a fit to the RPA's screening (on r2SCAN's bands) gives orthorhombic BiAgSCl2 (Cmcm) an inverse screening length of 1.26 Å⁻¹.

DFT-PBE predicts that the (001) surface plane of tetragonal Ni4BaCsAs4 (P4/mmm) (without spin polarization) has a surface energy σ of 0.25 J/m².

rev-vdW-DF2 predicts that monoclinic BaCI (P2_1/c) has a ΔEf of -0.88 eV per atom.

DFT-PBEsol predicts that Ga2In2AsSb3 (strain: −2%) has a mixing enthalpy ΔH_mix relative to the binaries of 44.0 meV/atom.

Our DFT code (PBEsol) gives HfO2: the (−111) surface of monoclinic HfO2 with 3 F and 3 H added, structure 9e646b an energy referenced to the starting point of -0.64 eV.

r2SCAN+rVV10 gives the (101) surface of ZrMoRu2 (I4/mmm) a surface energy σ of 2.46 J/m².

DFT-HSE06 gives monoclinic ZnSO4·H2O (C2/c) a theoretical Eg (direct) of 6.63 eV.

VASP (PBE, half hole) predicts that the H–Si(NH)–O–Si(O)–OCH3 dimer configuration (ε = +2%) has a N 1s BE shift of -1.74 eV and a Si 2p binding energy shift of the right atom of 1.97 eV.